First-principles data

At the PBE level, RbRu4O8 [I4/m] (+3.6% biaxial strain in the (001) plane) shows a N(E) within ~0.4 eV of E_F of 0.740 states/eV per atom.
According to PBEsol, HfTiNbN3 [P-3m1] has a N(E) within ~0.4 eV of E_F of 0.396 states/eV per atom.
At the PBE+D3(BJ) level, Mo2V2S5Se3 [No. 156] (+1.6% uniaxial strain along [1-100]) shows a N(E) within ~0.4 eV of E_F of 0.270 states/eV per atom, an electron spin polarization in an energy window around E_F of -19.44 %, a largest single-site spin moment (m_max) of 0.786 μ_B, a strain energy E_s of 2.403 meV/atom and a σ (uniaxial, tension positive) of 2.734 GPa.
At the PBEsol level, Ti2TaNbCo8 [No. 160] (+4.5% uniaxial strain along [11-20]) (remark: doubtful: the average over energy may be far from the value at the Fermi level itself, and can even change the other way) shows a N(E) within ~0.4 eV of E_F of 1.394 states/eV per atom.
At the PBE level, monoclinic CoSb2 (+3% biaxial strain in the (001) plane) shows a N(E) within ~0.4 eV of E_F of 0.320 states/eV per atom.
At the PBEsol level, Ti6CN5 [No. 12] shows a N(E) within ~0.4 eV of E_F of 0.359 states/eV per atom.
According to LAK, Co9S8 [No. 225] (-1% uniaxial strain along [001]) has a N(E) within ~0.4 eV of E_F of 0.424 states/eV per atom.
At the PBE level, W2NCl8 [No. 2] (-1% biaxial strain in the (001) plane) (remark: doubtful) shows a N(E) within ~0.4 eV of E_F of 0.410 states/eV per atom.
According to PBE, LaSb [I4/mmm] (on the lattice of NdSb) has a N(E) within ~0.4 eV of E_F of 0.208 states/eV per atom.
According to r²SCAN, BaAl2Si2 [No. 62] has a N(E) within ~0.4 eV of E_F of 0.092 states/eV per atom.
According to revPBE, Zr3WGe3Si5 [No. 3] (+6.75% shear strain between [010] and [100]) has a N(E) within ~0.4 eV of E_F of 0.291 states/eV per atom.
At the LDA level, HfZr4Ti3Si8 [No. 6] shows a N(E) within ~0.4 eV of E_F of 0.370 states/eV per atom.
At the MS2 level, Sr4WFe3O12 [No. 123] shows a N(E) within ~0.4 eV of E_F of 0.278 states/eV per atom, an electron spin polarization in an energy window around E_F of -87.08 % and a largest single-site spin moment (m_max) of 1.232 μ_B.
According to PBEsol, Fe9CoPt2 [P2/m] (+2.4% shear strain between [001] and [010]) has a N(E) within ~0.4 eV of E_F of 0.826 states/eV per atom, an electron spin polarization in an energy window around E_F of -39.13 %, a largest single-site spin moment (m_max) of 2.742 μ_B, a strain energy E_s of 2.435 meV/atom and a tangential stress of 2.685 GPa.
At the PBE level, PbSi2Ge3 [No. 8] (on the lattice of SnSi2Ge3) shows a N(E) within ~0.4 eV of E_F of 0.105 states/eV per atom.
According to LDA, Nb2Ti6Si7Ge [No. 47] (+1.5% shear strain between [100] and [010]) has a N(E) within ~0.4 eV of E_F of 0.614 states/eV per atom.
At the rev-vdW-DF2 level, TaC [No. 156] (at 2 GPa) shows a N(E) within ~0.4 eV of E_F of 0.402 states/eV per atom.
According to PBE, α-Ta5Si3 has a N(E) within ~0.4 eV of E_F of 0.375 states/eV per atom.
At the PBEsol level, CoNiGeSi [Pmm2] (-2.25% uniaxial strain along [100]) shows a N(E) within ~0.4 eV of E_F of 0.432 states/eV per atom, an electron spin polarization in an energy window around E_F of -18.51 %, a largest single-site spin moment (m_max) of 0.474 μ_B, a strain energy E_s of 1.503 meV/atom and a σ (uniaxial, tension positive) of -1.839 GPa.
According to PBEsol, W2V2Se3Te5 [No. 156] (spins ferromagnetic) has a N(E) within ~0.4 eV of E_F of 0.387 states/eV per atom, an electron spin polarization in an energy window around E_F of -22.26 % and a largest single-site spin moment (m_max) of 0.759 μ_B.
At the LDA level, Pt2Se3Te [No. 164] (+1% biaxial strain in the (0001) plane) shows a N(E) within ~0.4 eV of E_F of 0.323 states/eV per atom.
At the PBE+D3(BJ) level, TaMoS3Se [No. 164] (+2.4% uniaxial strain along [11-20]) shows a N(E) within ~0.4 eV of E_F of 0.333 states/eV per atom, a strain energy E_s of 5.464 meV/atom and a σ (uniaxial, tension positive) of 3.956 GPa.
According to PBE, Pb3Cd3STe5 [No. 47] has a N(E) within ~0.4 eV of E_F of 0.185 states/eV per atom.
According to PBEsol, Re2RuPtSi2 [Pmn21] (+1.6% biaxial strain in the (010) plane) has a N(E) within ~0.4 eV of E_F of 0.604 states/eV per atom.
At the PBEsol level, BaSr2Ru3O9 [No. 123] (+1% biaxial strain in the (100) plane, other dimensions held) (remark: doubtful) shows a N(E) within ~0.4 eV of E_F of 0.592 states/eV per atom, a largest single-site spin moment (m_max) of 1.278 μ_B and a strain energy E_s of 3.026 meV/atom.
At the vdW-DF-cx level, TiCo6Ge4Si2 [No. 187] shows a N(E) within ~0.4 eV of E_F of 0.776 states/eV per atom.
At the r²SCAN level, Pd2Ni6Ge7Si [No. 6] (+1% biaxial strain in the (001) plane, other dimensions held) shows a N(E) within ~0.4 eV of E_F of 0.298 states/eV per atom, a strain energy E_s of 2.683 meV/atom and an avg. in-plane stress (+ = tension) of 3.296 GPa.
According to PBEsol+SOC, Ga2SbB3N6 [No. 156] has a N(E) within ~0.4 eV of E_F of 0.139 states/eV per atom.
According to PBE, PdSi [No. 62] (on the lattice of NiSi) has a N(E) within ~0.4 eV of E_F of 0.218 states/eV per atom.
According to PBE, TiTaNbC3 [P3m1] has a N(E) within ~0.4 eV of E_F of 0.317 states/eV per atom.
At the PBE level, V5Ge3 [I4/mcm] (on the lattice of Mo5Ge3) shows a N(E) within ~0.4 eV of E_F of 0.929 states/eV per atom.
At the WC level, Hf3NbO8 [No. 38] (remark: doubtful) shows a N(E) within ~0.4 eV of E_F of 0.304 states/eV per atom.